A Sc_Hf-C_O pair in monoclinic hafnia (P21/c, No. 14) (charge 0, spin 1/2, on the O site with 3 Hf at a mean 2.08 Å, about C1 symmetry, nucleus: O with 4 Hf at 2.11 to 2.27 Å, 2.55 Å from the atom with the most spin) was studied in HSE06 (remark: the sign means little, as η is near 1), where its electric quadrupole interaction constant eQV_zz/h of O-17 equals -1.09 MHz and its η_EFG equals 0.97. Within r2SCAN on HSE06 geometries, a V_O-Si_Hf pair in HfZrO4 (HZO) (Pc, No. 7) (polar orthorhombic phase, Hf and Zr in alternate (001) planes, charge -1, spin 1/2, on the O site with 2 Hf and 1 Zr at a mean 2.11 Å, about C1 symmetry, nucleus: O with 2 Zr at 2.05 to 2.13 Å and 1 Hf at 2.09 Å, 3.04 Å from the atom with the most spin) is found to have an electric quadrupole interaction constant eQV_zz/h of O-17 of 1.47 MHz and a N↑ − N↓ in the atom's Voronoi cell of 0.019 electrons. Within r2SCAN on HSE06 geometries, a Ge_Al-C_Al pair in sapphire (aluminum oxide) (charge -1, spin 1/2, about C3 symmetry, nucleus: O with 4 Al at 1.89 to 2.00 Å, 2.67 Å from the atom with the most spin, mean of 3 alike) (remark: this charge is never the stable one) is found to have an electric quadrupole interaction constant eQV_zz/h of O-17 of 2.03 MHz and a N↑ − N↓ in the atom's Voronoi cell of 0.051 electrons. Within r2SCAN on HSE06 geometries, Y_Zr in baddeleyite (zirconium dioxide) (charge 0, spin 1/2, about C1 symmetry, nucleus: O with 3 Zr at 2.05 to 2.17 Å, 2.77 Å from the atom with the most spin) (remark: a lower, rearranged state exists) is found to have an electric quadrupole interaction constant eQV_zz/h of O-17 of -1.56 MHz and a N↑ − N↓ in the atom's Voronoi cell of 0.077 electrons.